DFT (r2SCAN) run on Ag16CuCd8Si7O32 (No. 1) finished: shear modulus = 16 GPa, Young's modulus = 44 GPa
DFT (r2SCAN) run on Co-Ir compound Co5Ir2 (No. 12) finished: shear modulus = 104 GPa, Young's modulus = 270 GPa
DFT (r2SCAN) run on ZrNiCd (Cmcm) finished: shear modulus = 49 GPa, Young's modulus = 128 GPa
DFT (r2SCAN) run on hafnium aluminum germanide (HfAl2Ge) (No. 139) finished: shear modulus = 73 GPa, Young's modulus = 182 GPa
DFT (r2SCAN) run on scandium titanium nitride (ScTi4N4) (No. 87) finished: shear modulus = 153 GPa, Young's modulus = 375 GPa
DFT (r2SCAN) run on orthorhombic LuGaO3 finished: shear modulus = 96 GPa, Young's modulus = 249 GPa
r²SCAN+rVV10 run on mullite-type Al5O6(BO3) finished: shear modulus = 84 GPa, Young's modulus = 218 GPa [measured: shear modulus 85 GPa (ceramic, 99% dense), Young's modulus 214 GPa (ceramic, 99% dense)]
DFT (r2SCAN) run on YCrO4F (No. 12) finished: shear modulus = 28 GPa, Young's modulus = 75 GPa
DFT (r2SCAN) run on Ti2InC (P63/mmc) finished: shear modulus = 106 GPa, Young's modulus = 254 GPa
DFT (r2SCAN) run on zirconium gallium carbide (Zr4GaC2) (No. 63) finished: shear modulus = 103 GPa, Young's modulus = 255 GPa
DFT (r2SCAN) run on silver nickel palladium oxide (AgNiPd2O6) (No. 65) finished: shear modulus = 61 GPa, Young's modulus = 167 GPa
DFT (r2SCAN) run on scandium cobalt iridium arsenide (Sc16Co24Ir7As) (No. 12) finished: shear modulus = 58 GPa, Young's modulus = 155 GPa
DFT (r2SCAN) run on calcium ruthenium arsenide (CaRu2As2) (No. 139) finished: shear modulus = 59 GPa, Young's modulus = 148 GPa
DFT (r2SCAN) run on gadolinium copper zinc antimonide (Gd3Cu2ZnSb4) (No. 122) finished: shear modulus = 40 GPa, Young's modulus = 102 GPa
r²SCAN+rVV10 run on DySbTe3 (No. 160) finished: shear modulus = 21 GPa, Young's modulus = 51 GPa
r²SCAN+rVV10 run on sodium bismuth sulfide (NaBiS2) (No. 166) finished: shear modulus = 30 GPa, Young's modulus = 73 GPa
DFT (r2SCAN) run on UHfZr2C4 (R3m) finished: shear modulus = 144 GPa, Young's modulus = 352 GPa
DFT (r2SCAN) run on BaYMg17 (R3m) finished: shear modulus = 26 GPa, Young's modulus = 63 GPa
DFT (r2SCAN) run on Ti3GaC2 MAX phase finished: shear modulus = 137 GPa, Young's modulus = 325 GPa
DFT (r2SCAN) run on Hf3Ru3SiP2 (No. 189) finished: shear modulus = 115 GPa, Young's modulus = 295 GPa
r²SCAN+rVV10 run on bismuth magnesium oxide (Bi2MgO4) (No. 12) finished: shear modulus = 38 GPa, Young's modulus = 97 GPa
DFT (r2SCAN) run on Pt-Cu compound Pt7Cu (No. 225) finished: shear modulus = 79 GPa, Young's modulus = 215 GPa
DFT (r2SCAN) run on lanthanum aluminum germanide (LaAl3Ge3) (No. 148) finished: shear modulus = 42 GPa, Young's modulus = 103 GPa
DFT (r2SCAN) run on Y6Co2Hg (Immm) finished: shear modulus = 25 GPa, Young's modulus = 64 GPa